According to r2SCAN, CrPtV6 (space group Amm2, orthorhombic) has a C11 of 285 GPa, a C12 of 120 GPa, a C13 of 126 GPa, a C22 of 272 GPa, a C23 of 140 GPa and a C33 of 279 GPa.

At the r2SCAN level, BaLaSn2 (space group Cmcm, orthorhombic) shows a C44 of 25.1 GPa, a C55 of 38.4 GPa and a C66 of 22.0 GPa.

According to r2SCAN, O13P4Rb2Si (space group P-1, triclinic) has a C45 of -2.6 GPa, a C46 of -1.9 GPa and a C56 of 8.3 GPa.

According to r2SCAN, K2Na2Nb2O13Sm4 (space group C2/c, monoclinic) has a C11 of 136 GPa, a C12 of 53.7 GPa, a C13 of 64.0 GPa, a C22 of 207 GPa, a C23 of 50.9 GPa and a C33 of 170 GPa.

According to r2SCAN, BiO6RuSr2 (space group P21/c, monoclinic) has a C46 of 7.7 GPa.

At the r²SCAN+U level, MgV2O2F6 (space group P1) shows a C11 of 73.1 GPa, a C12 of 16.8 GPa, a C13 of 23.8 GPa, a C22 of 73.1 GPa, a C23 of 27.3 GPa and a C33 of 61.7 GPa.

According to r²SCAN+rVV10, AgCa2Se4Y (space group P2/m, monoclinic) has a C11 of 107 GPa, a C12 of 35.6 GPa, a C13 of 45.0 GPa, a C22 of 109 GPa, a C23 of 40.6 GPa and a C33 of 90.8 GPa.

According to r2SCAN, As3GeSc4 (space group Pm-3m, cubic) has a C11 of 195 GPa, a C12 of 35.6 GPa and a C44 of 34.3 GPa.